Calculated properties

crystal & system & theory & remark & energy relative to the bulk monoclinic (P21/c) phase and free HF and H2O at 0 K [meV per cation] \\
\hline
slab model of the orthorhombic Pca21 Hf0.5Zr0.5O2 (011) surface (free-standing, 8 cation layers) & polarized along c, alternating planes of hafnium and zirconium, 3 oxygen per 37 Å² of each face exchanged for 2 fluorine apiece & one-shot HSE06 on r2SCAN+rVV10 orbitals and geometries & not checked against measurements; includes the effect of the field from its faces' net charge & -155.3 \\